Calculated properties

Q: What does PBEsol give for a single ruthenium adatom at the Si-substituted A step (square microfacet) of Ru(0001), Si in every third edge site (remark: the same calculation in r2SCAN+rVV10 missed its lab check on barriers; functionals disagree on its spin; the added element's arrangement is assumed)?
A: The E_a for hopping along the step foot is 1.294 eV, the step-down diffusion barrier via the hopping mechanism, relative to the upper-edge site is 0.818 eV, the Ehrlich–Schwöbel barrier via hopping (saddle-point energy at the step minus that on the terrace) is 0.154 eV, the step-descent barrier by exchange, from the upper step edge is 0.365 eV and the Ehrlich-Schwoebel (ES) barrier, exchange mechanism, as descent saddle minus terrace saddle is -0.300 eV.